Relaxed structures from a DFT study of the reaction Sb2(g) → Sb2* (adsorption of a growth species) on clean AlAs(110)

They can include metastable forms, forms that only their symmetry keeps from distorting, and reference structures, such as a clean host or a free molecule. Many lattices were held, and may come from another functional. Learned potentials proposed many of the starting structures, and made any amorphous part.

A slab (30 Al, 30 As, 12 H and 2 Sb atoms), relaxed in r2SCAN+rVV10 with the first 24 atoms held:
74
Lattice="12.0183 0 0 0 11.331 0 0 0 25" pbc="T T F"
H 0 0.912 6
H 4.006 0.912 6
H 8.012 0.912 6
H 2.003 3.366 6.041
H 6.009 3.366 6.041
H 10.015 3.366 6.041
H 0 6.578 6
H 4.006 6.578 6
H 8.012 6.578 6
H 2.003 9.031 6.041
H 6.009 9.031 6.041
H 10.015 9.031 6.041
Al 0 0 7.29
Al 4.006 0 7.29
Al 8.012 0 7.29
As 2.003 4.249 7.29
As 6.009 4.249 7.29
As 10.015 4.249 7.29
Al 0 5.665 7.29
Al 4.006 5.665 7.29
Al 8.012 5.665 7.29
As 2.003 9.915 7.29
As 6.009 9.915 7.29
As 10.015 9.915 7.29
Al 6.011 8.416 9.248
As 0.004 1.348 9.314
As 4.002 1.349 9.316
As 8.018 1.359 9.31
Al 2.002 2.764 9.265
Al 6.006 2.76 9.27
Al 10.025 2.764 9.272
As -0.001 7.004 9.324
As 4.003 7.007 9.32
As 8.01 7 9.314
Al 1.998 8.424 9.268
Al 10.012 8.42 9.264
As 6.013 9.865 11.244
As 2.011 4.133 11.307
As 6.003 4.143 11.311
As 10.033 4.139 11.312
Al 8.032 5.547 11.272
Al 0.012 5.576 11.303
Al 4 5.572 11.292
As 1.984 9.833 11.299
As 10.019 9.839 11.284
Al 3.987 11.246 11.281
Al 8.027 11.28 11.289
Al 12.005 11.281 11.305
As 8.049 7.006 13.2
Al 6.056 8.38 13.196
As 3.974 1.287 13.336
As 8 1.405 13.307
As 11.972 1.388 13.32
As 0.018 7.017 13.301
As 4.026 7.018 13.262
Al 2.021 8.427 13.348
Al 10.025 8.435 13.327
Al 1.98 2.785 13.404
Al 5.926 2.753 13.366
Al 9.982 2.892 13.473
Al 0.033 10.848 14.835
Al 8.166 10.871 14.808
Al 0 5.186 14.901
Al 3.948 10.758 14.886
Al 3.986 5.354 15.031
Al 7.972 5.657 15.23
As 6.119 9.659 15.335
As 6.128 4.017 15.438
As 2.007 4.007 15.497
As 1.981 9.59 15.543
As 10.077 9.63 15.506
As 9.954 4.175 15.57
Sb 7.076 7.638 17.035
Sb 5.132 5.679 17.414

A slab (30 Al, 30 As, 12 H and 2 Sb atoms), relaxed in r2SCAN+rVV10 with the first 24 atoms held:
74
Lattice="12.0183 0 0 0 11.331 0 0 0 25" pbc="T T F"
H 0 0.912 6
H 4.006 0.912 6
H 8.012 0.912 6
H 2.003 3.366 6.041
H 6.009 3.366 6.041
H 10.015 3.366 6.041
H 0 6.578 6
H 4.006 6.578 6
H 8.012 6.578 6
H 2.003 9.031 6.041
H 6.009 9.031 6.041
H 10.015 9.031 6.041
Al 0 0 7.29
Al 4.006 0 7.29
Al 8.012 0 7.29
As 2.003 4.249 7.29
As 6.009 4.249 7.29
As 10.015 4.249 7.29
Al 0 5.665 7.29
Al 4.006 5.665 7.29
Al 8.012 5.665 7.29
As 2.003 9.915 7.29
As 6.009 9.915 7.29
As 10.015 9.915 7.29
Al 6.018 2.755 9.236
As 0.001 1.341 9.323
As 8.014 1.335 9.312
As 4.007 1.351 9.32
Al 2 2.766 9.275
Al 10.013 2.759 9.254
As 0.001 7.011 9.313
As 4.001 7.01 9.313
As 8.015 7.002 9.341
Al 2.005 8.418 9.254
Al 6.01 8.417 9.269
Al 10.013 8.419 9.27
As 6.009 4.221 11.209
Al 8.011 11.18 11.246
As 1.993 4.184 11.314
As 10.019 4.188 11.268
Al 3.997 5.616 11.306
Al 12.011 5.625 11.313
As 2.025 9.787 11.285
As 5.995 9.784 11.31
As 10.027 9.791 11.312
Al 0.021 11.204 11.273
Al 4.005 11.226 11.276
Al 8.024 5.631 11.376
Al 6.014 2.699 13.103
As 7.978 1.291 13.176
Al 9.996 2.615 13.159
As 0.026 1.305 13.262
As 3.987 1.33 13.276
Al 1.997 2.759 13.345
As 11.995 7.121 13.304
As 4.048 7.007 13.356
As 8.013 7.062 13.417
Al 2.03 8.463 13.393
Al 6.037 8.523 13.471
Al 9.947 8.584 13.503
Al 0.187 5.273 14.805
Al 3.928 5.117 14.864
Al 3.98 10.838 14.884
Al 11.956 10.85 14.897
As 10.12 4.119 15.054
As 6.069 4.005 15.164
Al 8.075 5.404 15.217
Al 7.86 0.061 15.279
As 1.963 9.682 15.519
As 1.997 3.919 15.564
As 5.999 9.776 15.563
As 9.88 9.898 15.593
Sb 6.947 2.216 16.996
Sb 9.005 4.139 17.484

A slab (30 Al, 30 As, 12 H and 2 Sb atoms), relaxed in r2SCAN+rVV10 with the first 24 atoms held:
74
Lattice="12.0183 0 0 0 11.331 0 0 0 25" pbc="T T F"
H 0 0.912 6
H 4.006 0.912 6
H 8.012 0.912 6
H 2.003 3.366 6.041
H 6.009 3.366 6.041
H 10.015 3.366 6.041
H 0 6.578 6
H 4.006 6.578 6
H 8.012 6.578 6
H 2.003 9.031 6.041
H 6.009 9.031 6.041
H 10.015 9.031 6.041
Al 0 0 7.29
Al 4.006 0 7.29
Al 8.012 0 7.29
As 2.003 4.249 7.29
As 6.009 4.249 7.29
As 10.015 4.249 7.29
Al 0 5.665 7.29
Al 4.006 5.665 7.29
Al 8.012 5.665 7.29
As 2.003 9.915 7.29
As 6.009 9.915 7.29
As 10.015 9.915 7.29
Al 2.003 8.409 9.241
As 8.013 1.337 9.33
As 4.014 1.364 9.301
As 12.006 1.358 9.307
Al 1.997 2.76 9.271
Al 6.021 2.768 9.274
Al 10 2.768 9.28
As 4.01 7 9.319
As 8.014 7.002 9.331
As 12.015 6.996 9.317
Al 6.013 8.418 9.258
Al 10.02 8.421 9.27
As 2.013 9.881 11.217
As 1.978 4.128 11.306
As 6.003 4.128 11.318
As 9.977 4.13 11.333
Al 3.984 5.54 11.279
Al 11.99 5.549 11.285
Al 7.993 5.578 11.319
As 10.034 9.828 11.308
As 6.033 9.854 11.274
Al 4.027 11.271 11.265
Al 8.05 11.271 11.332
Al 12.014 11.289 11.292
Al 1.985 8.383 13.148
As 0.004 7 13.225
Al 5.938 8.348 13.219
As 0.007 1.433 13.295
As 4 1.38 13.271
As 3.97 6.95 13.252
As 7.998 7.009 13.331
Al 10.021 8.397 13.338
As 8.034 1.321 13.398
Al 6.046 2.794 13.431
Al 2.04 2.89 13.471
Al 10.057 2.903 13.518
Al 3.9 10.905 14.818
Al 11.699 10.953 14.812
Al 8.157 5.159 14.934
Al 7.937 10.741 14.901
Al 0.389 5.652 15.242
As 1.784 9.803 15.23
Al 4.194 5.474 15.252
As 5.772 9.547 15.428
As 6.144 3.994 15.512
As 2.198 4.06 15.561
As 10.276 4.244 15.572
As 9.916 9.558 15.566
Sb 1.531 7.79 16.922
Sb 4.434 7.539 17.056

A slab (30 Al, 30 As, 12 H and 2 Sb atoms), relaxed in r2SCAN+rVV10 with the first 24 atoms held:
74
Lattice="12.0183 0 0 0 11.331 0 0 0 25" pbc="T T F"
H 0 0.912 6
H 4.006 0.912 6
H 8.012 0.912 6
H 2.003 3.366 6.041
H 6.009 3.366 6.041
H 10.015 3.366 6.041
H 0 6.578 6
H 4.006 6.578 6
H 8.012 6.578 6
H 2.003 9.031 6.041
H 6.009 9.031 6.041
H 10.015 9.031 6.041
Al 0 0 7.29
Al 4.006 0 7.29
Al 8.012 0 7.29
As 2.003 4.249 7.29
As 6.009 4.249 7.29
As 10.015 4.249 7.29
Al 0 5.665 7.29
Al 4.006 5.665 7.29
Al 8.012 5.665 7.29
As 2.003 9.915 7.29
As 6.009 9.915 7.29
As 10.015 9.915 7.29
As 8.01 1.342 9.319
As 4.011 1.351 9.309
As 12.016 1.35 9.312
Al 2.004 2.762 9.265
Al 6.014 2.765 9.267
Al 10.009 2.764 9.268
As -0.001 7.003 9.321
As 4.007 7.007 9.325
As 8.013 7.013 9.316
Al 2 8.414 9.251
Al 6.01 8.422 9.265
Al 10.018 8.421 9.263
As 2 4.158 11.29
As 6.019 4.167 11.293
As 10.005 4.16 11.293
Al 4.008 5.58 11.304
Al 8.015 5.601 11.298
Al 12.009 5.58 11.305
As 2.005 9.832 11.267
As 6.016 9.809 11.305
As 10.01 9.815 11.299
Al 4.022 11.24 11.264
Al 12.004 11.245 11.273
Al 8.014 11.253 11.297
As 4.018 1.39 13.23
Al 1.978 8.354 13.244
As 8.025 1.367 13.293
As 11.998 1.385 13.253
As 4.009 6.995 13.335
As 8.015 7.019 13.321
As 12.001 6.978 13.307
Al 1.994 2.798 13.365
Al 6.029 2.805 13.369
Al 10.01 2.841 13.397
Al 6.006 8.431 13.378
Al 10.032 8.432 13.367
Al 4.149 10.933 14.8
Al 8.011 10.857 14.845
Al 11.857 10.924 14.827
Al 3.989 5.128 14.898
Al 8.047 5.154 14.88
Al 0.036 5.438 15.222
As 2.001 9.862 15.231
As 2.005 3.937 15.493
As 6.025 3.995 15.512
As 10.049 4.025 15.52
As 9.982 9.641 15.542
As 6.025 9.66 15.538
Sb 0.705 6.425 17.629
Sb 2.196 8.58 17.577

A slab (30 Al, 30 As, 12 H and 2 Sb atoms), relaxed in r2SCAN+rVV10 with the first 24 atoms held:
74
Lattice="12.0183 0 0 0 11.331 0 0 0 25" pbc="T T F"
H 0 0.912 6
H 4.006 0.912 6
H 8.012 0.912 6
H 2.003 3.366 6.041
H 6.009 3.366 6.041
H 10.015 3.366 6.041
H 0 6.578 6
H 4.006 6.578 6
H 8.012 6.578 6
H 2.003 9.031 6.041
H 6.009 9.031 6.041
H 10.015 9.031 6.041
Al 0 0 7.29
Al 4.006 0 7.29
Al 8.012 0 7.29
As 2.003 4.249 7.29
As 6.009 4.249 7.29
As 10.015 4.249 7.29
Al 0 5.665 7.29
Al 4.006 5.665 7.29
Al 8.012 5.665 7.29
As 2.003 9.915 7.29
As 6.009 9.915 7.29
As 10.015 9.915 7.29
As 8.013 1.342 9.319
As 4.009 1.35 9.312
As 12.015 1.351 9.308
Al 2.004 2.762 9.265
Al 6.015 2.765 9.269
Al 10.01 2.764 9.267
As 4.007 7.002 9.322
As 8.009 7.013 9.316
As 12.017 7.007 9.325
Al 2.006 8.414 9.251
Al 6.005 8.422 9.264
Al 10.013 8.421 9.264
As 2.007 4.159 11.289
As 6.018 4.161 11.294
As 10.005 4.166 11.293
Al 4.015 5.581 11.307
Al 8.009 5.601 11.298
Al 12.016 5.58 11.304
As 1.999 9.831 11.267
As 6.012 9.814 11.3
As 10.006 9.807 11.304
Al 4.017 11.245 11.273
Al 11.999 11.238 11.262
Al 8.009 11.252 11.297
As 12.002 1.39 13.226
Al 2.025 8.355 13.246
As 4.024 1.384 13.253
As 7.996 1.366 13.293
As 4.021 6.978 13.309
As 8.008 7.018 13.322
As 12.014 6.993 13.337
Al 2.009 2.796 13.361
Al 6.012 2.841 13.398
Al 9.992 2.805 13.37
Al 5.991 8.431 13.367
Al 10.017 8.43 13.379
Al 4.168 10.923 14.827
Al 8.015 10.856 14.845
Al 11.874 10.934 14.796
Al 0.014 5.127 14.902
Al 7.974 5.154 14.881
Al 3.966 5.435 15.223
As 2.003 9.867 15.231
As 1.997 3.931 15.49
As 5.973 4.024 15.522
As 9.995 3.994 15.514
As 6.043 9.64 15.542
As 10.001 9.659 15.538
Sb 3.25 6.409 17.619
Sb 1.746 8.556 17.553

A slab (30 Al, 30 As, 12 H and 2 Sb atoms), relaxed in r2SCAN+rVV10 with the first 24 atoms held:
74
Lattice="12.0183 0 0 0 11.331 0 0 0 25" pbc="T T F"
H 0 0.912 6
H 4.006 0.912 6
H 8.012 0.912 6
H 2.003 3.366 6.041
H 6.009 3.366 6.041
H 10.015 3.366 6.041
H 0 6.578 6
H 4.006 6.578 6
H 8.012 6.578 6
H 2.003 9.031 6.041
H 6.009 9.031 6.041
H 10.015 9.031 6.041
Al 0 0 7.29
Al 4.006 0 7.29
Al 8.012 0 7.29
As 2.003 4.249 7.29
As 6.009 4.249 7.29
As 10.015 4.249 7.29
Al 0 5.665 7.29
Al 4.006 5.665 7.29
Al 8.012 5.665 7.29
As 2.003 9.915 7.29
As 6.009 9.915 7.29
As 10.015 9.915 7.29
Al 6.009 2.736 9.199
As -0.001 1.342 9.331
As 3.995 1.338 9.314
As 8.023 1.338 9.314
Al 1.996 2.775 9.282
Al 10.021 2.775 9.282
As 0 6.999 9.318
As 4.001 7.012 9.329
As 8.017 7.012 9.329
Al 1.992 8.413 9.262
Al 6.009 8.416 9.27
Al 10.026 8.414 9.263
As 6.008 4.245 11.139
Al 3.953 11.152 11.227
Al 8.064 11.151 11.227
As 1.99 4.207 11.307
As 10.027 4.207 11.307
As 1.965 9.753 11.318
As 6.008 9.796 11.309
As 10.051 9.753 11.32
Al -0.001 11.24 11.311
Al 3.979 5.639 11.352
Al 8.038 5.639 11.352
Al -0.001 5.659 11.355
Al 6.01 2.42 12.714
As 3.925 1.296 13.146
As 8.093 1.294 13.146
As 0 1.387 13.28
Al 2.003 2.82 13.351
Al 10.014 2.819 13.35
As 4.027 7.025 13.42
As 7.988 7.024 13.421
As 12.016 7.071 13.414
Al 2.035 8.508 13.497
Al 6.008 8.521 13.457
Al 9.979 8.508 13.499
As 6.004 3.893 14.694
Al 12.016 5.15 14.904
Al 12.015 10.928 14.91
Al 3.937 5.256 15.129
Al 8.076 5.254 15.13
Al 4.065 11.182 15.102
Al 7.946 11.188 15.107
As 1.974 3.916 15.56
As 10.04 3.915 15.559
As 6.006 9.805 15.571
As 2.048 9.85 15.571
As 9.963 9.852 15.573
Sb 6.009 1.932 16.479
Sb 6.011 4.981 17.099
